Simulation summary

At the r²SCAN level, Ru in Fm-3m (under a constant hydrostatic pressure of 4 GPa, in shear on (111) along [11-2], other stresses relaxed, stress and strain counted from the hydrostatic state) (remark: past the first instability in r2SCAN) shows an effective elastic constant of the slowest sound wave at shear strain γ = 10.5% of 133.9 GPa, an effective elastic constant of the slowest sound wave at shear strain γ = 14% of 103.7 GPa and an effective elastic constant of the slowest sound wave at shear strain γ = 21% of 6.4 GPa.